formula & symmetry & method & remark & E_form [eV atom⁻¹] \\
\hline
intermetallic Ru₃Ir₂Ni₂ & R3̄m & DFT-LDA & doubtful: it includes the strain energy of another functional's geometry & 0.12 \\
intermetallic Ti₄IrAu & P4/mmm & GGA-PBEsol & - & -0.54 \\
yttrium carbide Y₄C₃ & I4̄3d & HSE06 hybrid DFT & - & -0.38 \\
ScSeCl & Pmmn & RPA@r2SCAN & - & -2.11 \\